First-principles data

crystal; space group; functional; volume [Å³/atom]
trigonal NiCuBi2; P-3m1; r2SCAN meta-GGA; 20.3
trigonal MgTi6C3O6; P-31m; r2SCAN meta-GGA; 10.8
rhombohedral ScHfAsP; R3m; r2SCAN+rVV10; 18.9
triclinic Cs24Sn7As2Te23; P1; HSEsol; 45.6
orthorhombic Pd2Ag3; Immm; r2SCAN+rVV10; 15.9
rhombohedral Ta22TlGa5SnC16; R3m; r2SCAN meta-GGA; 13.4
orthorhombic InTaSe3; Pnma; r2SCAN meta-GGA; 26.5
rhombohedral Zr2MoAl3; R-3m; r2SCAN meta-GGA; 17.9
Fe2Al5; P63/mmc; r2SCAN meta-GGA; 13.9
GaV5F24; P-1; r2SCAN+rVV10; 12.1
orthorhombic WRe5Ga6Si6; Pmm2; r2SCAN meta-GGA; 13.7
rhombohedral Mo2AuN; R-3m; r2SCAN meta-GGA; 13.3